Simulation summary

AuBa2P (Fm-3m, #225) | MS1 | mh* (harmonic average over directions) 0.255 m₀
CuInMg2S4 (I-42m, #121) | r2SCAN (remark: doubtful) | mh* (harmonic average over directions) 0.819 m₀
CsGaSe2 (C2/c, #15) | vdW-DF3-opt2 | mh* (harmonic average over directions) 1.596 m₀
Cd3MgSTe4Zn (Cc, #9) | r2SCAN | mh* (harmonic average over directions) 0.471 m₀ | alloy formation enthalpy from the Imm2 parent compounds Mg2Cd3STe4 and Zn2Cd3STe4 1.336 meV/atom